crystal	symmetry	case	theory	E_vac − E_CBM [eV]
AuCsH₃(100)	I4/mmm	6.2 Å film	HSEsol	1.66
BiAs₃Se₆(010)	P2₁/m	5.7 Å film	HISS+SOC	4.82